First-principles data

| formula | symmetry | case | functional | remark | CQ(⁹¹Zr) [MHz] | spin density integrated over the atom's Voronoi cell [electrons] |
|---|---|---|---|---|---|---|
| monoclinic zirconium oxide | P2_1/c | La at the Zr position, charge +1, spin 1, about C1 symmetry, nucleus: Zr with 7 O at 2.03 to 2.33 Å, 3.96 Å from the atom with the most spin | PBEsol on HSE06 geometries | a lower, rearranged state exists | 24.6 | 0.007 |